compound  space group  theory  result
Sc6AuGa5 intermetallic  Cmmm, #65  r²SCAN  second-order elastic constant C11 157 GPa; second-order elastic constant C12 26.1 GPa; second-order elastic constant C13 82.6 GPa; second-order elastic constant C22 155 GPa; second-order elastic constant C23 81.4 GPa; second-order elastic constant C33 104 GPa
Mg3Sn5  P4/mmm  r²SCAN  mean atomic volume 24.5 Å³/atom
Hf2Ni intermetallic  I4/mcm, #140  r²SCAN  color coordinate L* 82; a* (CIELAB colour) -1; b* coordinate in CIELAB colour space 6; CIELAB chroma 6
Li2CuScO4 (lithium copper scandium oxide)  I-4m2, #119  r²SCAN  me* 0.66 m_e